Computed values

With r2SCAN+D3(BJ), we obtain for CFN in I4mm (at 4 GPa) a volume of 12.8 Å³ per atom.

Calculations on WRu4Co3 in Cmm2 (at 1.5 GPa) with TASK yield a computed band gap of 0.00 eV.